Computed values

Task: estimate the DFT-LDA result for HfZrGa in Ima2 (remark: doubtful: it includes the strain energy of another functional's geometry).
Answer: mixing enthalpy with respect to I4/mcm Zr2Ga and I4/mcm Hf2Ga 6.363 meV/atom